Task: estimate the GGA-PBEsol result for stannite Cu2CdGeSe4 in I-42m (+1.5% biaxial strain in the (110) plane).
Answer: volume 23 Å3/atom

Q: What does r²SCAN give for tetragonal CdZnS2 in P-4m2?
A: The enthalpy of formation is -0.9 eV/atom.